Simulation summary

| formula | case | functional | remark | result |
|---|---|---|---|---|
| wurtzite GaN with Y on 33.3% of the cation sites | (0001) film at +1% biaxial strain, one quasi-random Ga32Y16N48 cell, uniform polarization reversal through the layered hexagonal structure | LDA | the same calculation in r2SCAN+rVV10 missed its lab check; real films switch at far lower fields | intrinsic coercive field from the path's steepest slope (forward) 25.3 MV/cm; intrinsic coercive field from the path's steepest slope (backward) 25.5 MV/cm |
| amorphous TiO2 with 4.1 OH/nm² | HfCl4 adsorbed on a full inhibitor layer of trimethoxy(propyl)silane (bound by Si(nPr)(OMe)3 + H* → SiC5H13O2* + CH4O; 2.0 per nm²), less one molecule per cell,, 1.46 nm² cell | HSE06-D3(BJ)//r2SCAN+rVV10 | not checked against measurements; one patch of a glass that a learned potential made | molecular adsorption energy (negative if bound) -2.09 eV |
| monoclinic ZrO2 | Os substituting for Zr (OsZr), in its lowest form at each charge | HSE | the supercell may bias an open shell's anisotropy; not checked against measurements | change in formation energy at a hydrostatic volume change of -1.5% (charge 0) -24 meV; change in formation energy at a hydrostatic volume change of +1.5% (charge 0) 30 meV; change in formation energy at -2% biaxial strain in the (001) plane (charge 0) -217 meV; change in formation energy at +2% biaxial strain in the (001) plane (charge 0) 171 meV; change in formation energy at -1% strain under uniaxial stress along [100] (charge 0) -8 meV; change in formation energy at +1% strain under uniaxial stress along [100] (charge 0) 11 meV |
| 4H-SiC | F–vacancy defect pair (F_i–V_Si), 4H polytype, charge -1, spin 1, on the hexagonal site of Si, about Cs symmetry, nucleus: Si with 4 C at 1.82 to 1.90 Å, 1.82 Å from the atom with the most spin, mean of 4 alike | PBEsol on HSE06 geometries | the isotropic part lacks core polarization | isotropic ²⁹Si hyperfine coupling a 9.15 MHz; axial ²⁹Si hyperfine coupling b (A∥ = a + 2b) 0.16 MHz |
| pristine RuAl(110) | F atom (bonded to 2 Al of the surface) of reacted SF6 (split into F3S (on Ru), 2 × F (on Al and Ru) and F (on Al)), coverage 1.00 per nm² | PBEsol ΔSCF on r2SCAN+rVV10 geometries | its lab check passed, but had no case like this; other products may be lower | core-level F 1s binding energy (from the Fermi level, calibrated to one measured line) 684.81 eV |
| amorphous InGaZnO4 (cooled at 270 K/ps) | O atom (bonded to 1 In and 2 Ga; 3.46 Å from the defect) at interstitial H (charge +1; as a hydroxyl; nearest metals Ga at 2.3 Å, Ga at 2.5 Å, In at 3.2 Å, Ga at 3.4 Å and In at 3.5 Å) | r²SCAN | such values missed their lab check; a learned potential made the glass; includes a lasting rearrangement of the glass | quadrupole coupling C_Q of ¹⁷O 5.46 MHz; field-gradient asymmetry η 0.48 |
| C2H4/m-HfO2(-111) (clean surface) | coverage 0.76 per nm², intact | r2SCAN+rVV10 | - | adsorption energy (negative if bound) -0.66 eV |
| rutile TiO2–ZrO2 with (001) superlattice ordering | 3 and 1 cation planes in turn, stress-free, space group Imma, the ideal rutile cell's axes a ≤ b | r2SCAN+rVV10 | not checked against measurements | lattice constant a 4.664 Å; lattice constant b 4.664 Å; lattice constant c 3.040 Å; volume per formula unit 33.05 Å³; largest deviation of a cell angle from 90° 1.4 degrees |
| rock-salt MgO | Ag interstitial (Ag_i), with the pure elements as reservoirs | r2SCAN with HSE06 band edges | a lower state may be missing; not checked against measurements | formation energy with Fermi level in mid gap 9.91 eV; most stable charge with Fermi level in mid gap 1 e |
| gas-phase reaction [InCl2(OEt)]2 → 2 InCl2(OEt) | - | a collision-limit estimate on ωB97M(2)//PBE0-D3(BJ) | not checked against measurements | log10 of an upper bound on the high-pressure rate constant in s⁻¹ (200 °C) -6.9; log10 of an upper bound on the high-pressure rate constant in s⁻¹ (300 °C) -2.1; log10 of an upper bound on the high-pressure rate constant in s⁻¹ (400 °C) 1.2 |
| (001)-oriented polar orthorhombic Hf0.5Zr0.5O2 (space group Pca2_1) between short-circuited (110)-oriented tungsten electrodes | 8 cation planes thick, ordered alloy, bcc W strained to fit the film, abrupt single-domain model, polarization counted from cubic fluorite, with 1 O removed for each outermost cation at its top interface, polarized away from the top interface | RPBE on r2SCAN+rVV10 geometries | not checked against measurements | shift of the top interface's electron barrier from the stoichiometric interface's -0.10 eV |
| perovskite CaTiO3 with 4 Ti replaced by Sn in a supercell of 8 formula units | one quasi-random cell, stress-free, space group P1, pseudocubic axes a ≤ b ≤ c | PBEsol on r2SCAN+rVV10 geometries | this method missed its lab check | optical permittivity along a 4.99; optical permittivity along b 4.97; optical permittivity along c 4.97 |
| the gas-phase reaction ZrF4(thf) → ZrF4 + THF | thf: tetrahydrofuran | PBE0-D3(BJ) | not checked against measurements | bond dissociation enthalpy at 298 K 85.1 kJ/mol; reaction entropy at 298 K and 1 bar 141 J/(mol K) |
| reaction Ni(iPr-dad)2(g) + 2 SiH4(g) → NiSi2(s) + 4 CH3C(CH2)NH2(g) + 2 C2H4(g) + 2 H2(g) | iPr-dad: 1,4-diisopropyl-1,4-diazabutadiene | ωB97M(2) with measured sublimation enthalpies and rev-vdW-DF2's formation energy of the solid | the same calculation in ωB97M-V missed its lab check | reaction enthalpy at 298 K 0.37 eV |
| H_i⁺ bonded to O at the 180° domain boundary on the (010) plane in polar Pca2₁ HfO2 | with the tetragonal pattern reversed and the polar layers in register, which is locally Pbca, charge +1, defect at (0.25, 0.75, 0.25) of the non-polar parent's cell, 3-fold O site, one defect per 53 Å² of wall | PBEsol on r2SCAN+rVV10 geometries | not checked against measurements; uncorrected for its images' field, which can attract the wall | binding energy to the wall (positive if they attract) 0.014 eV; size of its energy difference between the two domains 0.000 eV |
| gaseous SnMeF2⁻ | singlet, anion of: difluoro(methyl)tin | ωB97X-D3(BJ) | - | zero-point energy 1.030 eV; lowest harmonic wavenumber 84 cm-1; highest harmonic wavenumber 3127 cm-1 |